Simulation summary

Calculations on Zr2Pd3Ag (space group P4mm) with HSE06 yield a calculated band gap of 0.00 eV.
Calculations on TlIn3H4Se4 (space group P1) with rVV10 yield a calculated lowest direct bandgap of 0.836 eV.
Calculations on InGa3NP2As (space group Pmm2) ((001) plane strained biaxially by -1.5%) with TASK yield a calculated lowest direct bandgap of 0.702 eV.
With PET-OMat-S (machine-learned potential), we obtain for KAlPH (space group P6_3mc) a ΔH_f of -0.52 eV per atom.
Calculations on C2BrNO (space group P-1) with LDA yield a V/N of 16.8 Å3/atom.
Calculations on Ba2H2BrI (space group P4mm) with HSEsol yield a calculated lowest direct bandgap of 3.649 eV.
Calculations on KGaSnS4 (space group I-4) with r2SCAN yield a hole conductivity effective mass (directional harmonic mean) of 1.250 m0.
With PET-MAD-S 1.6 (machine-learned potential), we obtain for MgScZr (space group P3m1) a V/N of 23.8 Å3/atom.